DFT results

monoclinic ZrO2 in P21/c, copper replacing zirconium, charge -2, spin 1/2, about C1 symmetry, nucleus: Zr with 7 O at 1.99 to 2.29 Å, 3.75 Å from the atom with the most spin | HSE06 (remark: hardly checked against measurements for such a metal; the isotropic part is numerically unsure by about 3 MHz; the isotropic part lacks core polarization) | isotropic ⁹¹Zr HFCC: -4.24 MHz
HfZrO4 in Pc, oxygen self-interstitial, polar orthorhombic phase, Hf and Zr in alternate (001) planes, charge +1, spin 1/2, about C1 symmetry, nucleus: Zr with 7 O at 2.03 to 2.28 Å, 4.57 Å from the atom with the most spin | PBEsol on HSE06 geometries (remark: this charge is never the stable one; the isotropic part is numerically unsure by about 3 MHz; the isotropic part lacks core polarization) | isotropic ⁹¹Zr HFCC: -8.93 MHz